{"compound": "trigonal Y2S2Te", "space_group": "#164", "method": "optB88-vdW", "lowest optical-branch frequency at the BZ center (negative for an imaginary mode) [cm⁻¹]": 86.58}